Simulation summary

When Cu1 Li3 N2 Sr1 in I4<sub>1</sub>md, no. 109 is calculated with r2SCAN, the electron density of states mass is 1.3 m_e, the effective density of conduction states at 300 K is 3.5e+19 per cm³, the distance to the next conduction band is 0.00 eV, the hole mass is 1.7 m_e, the hole density of states mass is 4.8 m_e and the effective density of valence states at 300 K is 2.6e+20 per cm³.
When Ba3 O7 Sn2 in Cmmm, no. 65 is calculated with r2SCAN+rVV10, the electron density of states mass is 0.34 m_e, the effective density of conduction states at 300 K is 4.9e+18 per cm³, the distance to the next conduction band is 1.70 eV, the hole mass is 2.6 m_e, the hole density of states mass is 3.5 m_e and the effective density of valence states at 300 K is 1.6e+20 per cm³.
We ran r2SCAN+U on Ba2 Co1 F6 in C2/m, no. 12 and found that its electron density of states mass is 33 m_e, its effective density of conduction states at 300 K is 4.7e+21 per cm³, its distance to the next conduction band of its spin is 1.02 eV, its hole density of states mass is 38 m_e, its effective density of valence states at 300 K is 5.8e+21 per cm³ and its distance to the next valence band of its spin is 0.03 eV.
We ran r2SCAN+U on F6 K1 Mo1 V1 in P312, no. 149 and found that its electron density of states mass is 0.58 m_e, its effective density of conduction states at 300 K is 1.1e+19 per cm³, its distance to the next conduction band of its spin is 0.25 eV, its distance to the conduction bottom of the other spin is 0.02 eV, its hole density of states mass is 48 m_e and its effective density of valence states at 300 K is 8.5e+21 per cm³.
We ran r2SCAN+rVV10 on Na2CeNdSe4 in P2/m and found that its electron density of states mass is 0.82 m_e, its effective density of conduction states at 300 K is 1.9e+19 per cm³, its distance to the next conduction band of its spin is 0.00 eV, its distance to the conduction bottom of the other spin is 0.08 eV, its hole density of states mass is 16 m_e and its effective density of valence states at 300 K is 1.6e+21 per cm³.
We ran r2SCAN+rVV10 on Rb2 S5 Th2 in Cmce, no. 64 and found that its electron density of states mass is 1.2 m_e, its effective density of conduction states at 300 K is 3.2e+19 per cm³, its distance to the next conduction band is 1.12 eV, its hole mass is 1.1 m_e, its hole density of states mass is 3.4 m_e and its effective density of valence states at 300 K is 1.6e+20 per cm³.
When As4 Ca3 Ni3 O16 in P2<sub>1</sub>/c, no. 14 is calculated with r2SCAN+U, the electron density of states mass is 14 m_e, the effective density of conduction states at 300 K is 1.3e+21 per cm³, the distance to the next conduction band of its spin is 0.00 eV, the hole mass is 28 m_e, the hole density of states mass is 13 m_e and the effective density of valence states at 300 K is 1.2e+21 per cm³.
When C<sub>40</sub>H<sub>24</sub>F<sub>4</sub>N<sub>2</sub>O<sub>8</sub>Rh<sub>2</sub> in P-1, no. 2 is calculated with r2SCAN+rVV10, the electron density of states mass is 6.2 m_e, the effective density of conduction states at 300 K is 3.9e+20 per cm³, the distance to the next conduction band is 1.12 eV, the hole mass is 1.9 m_e, the hole density of states mass is 6.0 m_e and the effective density of valence states at 300 K is 3.7e+20 per cm³.
We ran r2SCAN on Ga3 N1 O3 in P1, no. 1 and found that its electron density of states mass is 0.27 m_e, its effective density of conduction states at 300 K is 3.5e+18 per cm³, its distance to the next conduction band is 2.66 eV, its hole mass is 19 m_e, its hole density of states mass is 14 m_e and its effective density of valence states at 300 K is 1.3e+21 per cm³.
When C<sub>2</sub>H<sub>8</sub>NO<sub>5</sub>P in P2<sub>1</sub>/c, no. 14 is calculated with r2SCAN+rVV10, the electron density of states mass is 6.8 m_e, the effective density of conduction states at 300 K is 4.4e+20 per cm³, the distance to the next conduction band is 0.00 eV, the hole mass is 11 m_e, the hole density of states mass is 17 m_e and the effective density of valence states at 300 K is 1.7e+21 per cm³.
When Cl6 Cs2 Os1 in I4/mmm, no. 139 is calculated with r2SCAN+rVV10, the electron density of states mass is 8.2 m_e, the effective density of conduction states at 300 K is 5.9e+20 per cm³, the distance to the next conduction band of its spin is 0.00 eV, the hole mass is 9.8 m_e, the hole density of states mass is 3.9 m_e and the effective density of valence states at 300 K is 1.9e+20 per cm³.
When Rb5 Te3 in I4/m, no. 87 is calculated with r2SCAN+rVV10, the electron density of states mass is 3.3 m_e, the effective density of conduction states at 300 K is 1.5e+20 per cm³, the distance to the next conduction band is 2.99 eV, the hole mass is 5.2 m_e, the hole density of states mass is 4.1 m_e and the effective density of valence states at 300 K is 2.1e+20 per cm³.
We ran r2SCAN on Al1 Li1 O4 Sn1 in Imma, no. 74 and found that its electron density of states mass is 0.38 m_e, its effective density of conduction states at 300 K is 5.8e+18 per cm³, its distance to the next conduction band is 2.46 eV, its hole mass is 2.4 m_e, its hole density of states mass is 2.7 m_e and its effective density of valence states at 300 K is 1.1e+20 per cm³.
When Ca1 Cd3 F8 in Pm-3m, no. 221 is calculated with r2SCAN, the electron density of states mass is 0.46 m_e, the effective density of conduction states at 300 K is 7.9e+18 per cm³, the distance to the next conduction band is 3.96 eV, the hole mass is 2.8 m_e, the hole density of states mass is 6.4 m_e and the effective density of valence states at 300 K is 4.1e+20 per cm³.
When F2 O1 V1 in P1, no. 1 is calculated with r2SCAN+U, the electron density of states mass is 5.4 m_e, the effective density of conduction states at 300 K is 3.2e+20 per cm³, the distance to the next conduction band of its spin is 0.03 eV, the distance to the conduction bottom of the other spin is 0.35 eV, the hole mass is 9.8 m_e and the hole density of states mass is 8.2 m_e.
We ran r2SCAN on Ba1 Ga1 O5 Ta1 in C2/c, no. 15 and found that its electron density of states mass is 0.79 m_e, its effective density of conduction states at 300 K is 1.8e+19 per cm³, its distance to the next conduction band is 0.40 eV, its hole mass is 3.6 m_e, its hole density of states mass is 6.0 m_e and its effective density of valence states at 300 K is 3.7e+20 per cm³.